First-principles data

GFN1-xTB (tight binding) predicts that TaW3S5Se3 (Cm) (-1% biaxial strain in the (100) plane) has an average DOS within approximately ±0.4 eV of the Fermi level of 0.415 states/eV per atom.